Calculations on an N atom (bonded to 2 C, and to Si of the surface) of intact adsorbed imidazole on a-SiO$_2$ (4.1 F/nm²) (adsorbed at an areal density of 0.69/nm²) with HSE06 ΔSCF on r²SCAN+rVV10 geometries (remark: not checked against measurements; one small patch, and a learned potential made the glass; the surface is metastable, as it has a lower form) yield a core-level N 1s binding-energy shift (relative to N bonded to 2 C in gaseous imidazole) of 2.39 eV.